DFT results

Formula	Symmetry	Case	Theory	Result
MgCu2SnSe2S2	P222	2 + 2 superlattice	PBEsol	mean atomic volume 21.9 Å3/atom
Ag5Sn intermetallic	Cmmm	-	SevenNet-l3i5 (machine-learned potential)	θ_D from elastic constants 144.3 K